Simulation summary

When an O atom (bonded to 1 Ga and 2 Zn; to 1 In, 1 Ga and 2 Zn without the defect; 2.58 Å from the defect) at interstitial H (charge -1; as H on metal; nearest metals Ga at 1.6 Å, Zn at 1.9 Å, Ga at 2.5 Å, Zn at 3.2 Å and Zn at 3.5 Å) in non-crystalline In–Ga–Zn oxide with [In]:[Ga]:[Zn] = 1:3:6 is calculated with HSE06 on r2SCAN geometries (remark: such values missed their lab check; a learned potential made the glass; usually not the lowest form at this charge), the NQCC C_Q for ¹⁷O is 3.67 MHz. When CO2/α-quartz SiO2(0001) (bare, Si–O–Si-terminated) (non-dissociative adsorption, θ = 0.70 nm⁻²) is calculated with ωB97M-V//r2SCAN+rVV10 (remark: not checked against measurements), the Ead (negative values indicate attraction to the surface) is -0.22 eV.